First-principles data

HSE gives Ag2BaSe3SnTe in P1 (-1% equibiaxial strain in (001)) a calculated band gap of 1.04 eV.

GLLB-SC predicts that AlGaTeSSe in Pc has a calculated band gap of 3.20 eV.